Computed values

crystal & space group & case & observed & functional & remark & result \\
\hline
ZrAl2Ga & No. 139 & - & - & PET-OMAD-S (machine-learned potential) & - & bulk elastic modulus 100 GPa \\
Nb3S5Se & No. 156 & - & - & DFT-LDA & doubtful: it includes the strain energy of another functional's geometry & ΔHf -1.13 eV atom⁻¹ \\
LaIn2O4I & No. 123 & - & - & AM05 & - & mean atomic volume 18.6 Å³/atom \\
Hf2TaNi & No. 123 & - & - & r2SCAN meta-GGA & - & DOS within ~0.2 eV of EF 0.711 states/eV per atom; Fermi velocity averaged over the Fermi surface 3.172 10⁵ m/s; orientationally averaged unscreened plasma frequency 3.787 eV; free-carrier plasma energy in the ab plane 4.129 eV; bare c-axis plasma frequency ωp,c 2.989 eV; ⟨ρλ⟩ (orientational average) 13.78 10⁻¹⁶ Ω m² \\
Sr3La4O9 & No. 146 & - & - & r2SCAN meta-GGA & - & ΔHf -3.31 eV atom⁻¹ \\
ZrNbSe2Te2 & No. 10 & - & - & vdW-DF3-opt2 & - & mean atomic volume 25.5 Å³/atom \\
MgSiO3 & No. 72 & sheared by +1.12% between the [001] and [010] axes & unstrained MgSiO3 (enstatite, Pbca): band gap = 8.8 eV (300 K, normal-incidence specular reflectance) & evGW0@r2SCAN & - & calculated lowest direct bandgap 8.060 eV \\
GaAl4PSb4 & R3m & - & - & MACE-MPA-0 (machine-learned potential) & - & ΔHf -0.20 eV atom⁻¹ \\
Rh3Ir & No. 221 & - & - & PET-OMat-S (machine-learned potential) & without LO-TO splitting & highest-frequency Γ mode without LO–TO splitting 214 cm-1 \\
Pb2TiF8 & No. 12 & - & - & DSH & - & calculated lowest direct bandgap 6.556 eV \\
In2Ga5AlAs8 & P3m1 & on the lattice of In2Ga5AlP8 & - & HISS+SOC & - & calculated band gap Eg 1.20 eV \\
stannite Cu2ZnGeSe4 & No. 121 & -1.2% [100] uniaxial strain & - & PET-MAD-S 1.6 (machine-learned potential) & without LO-TO splitting & highest-frequency Γ mode without LO–TO splitting 250 cm-1 \\
Ca2Si3 & No. 12 & - & - & DFT-LDA & doubtful: it includes the strain energy of another functional's geometry & ΔHf -0.19 eV atom⁻¹ \\
C2HgN2 & No. 122 & pressurized to 1.5 GPa & - & HSEsol & - & calculated lowest direct bandgap 6.101 eV \\
NbCu & P4/mmm & - & - & DFT (PBEsol) & - & ⟨ρλ⟩ (orientational average) 5.642 10⁻¹⁶ Ω m²; ρ0λ within the basal plane 4.535 10⁻¹⁶ Ω m²; ρλ figure of merit for c-axis transport 11.03 10⁻¹⁶ Ω m²; νH 0.350; vL (polycrystal) 5.405 km s⁻¹; transverse elastic wave velocity in the polycrystal 2.595 km s⁻¹ \\
Zr3TiP2S4 & Pm & - & - & HSE06+D3(BJ) & - & mean atomic volume 18.9 Å³/atom \\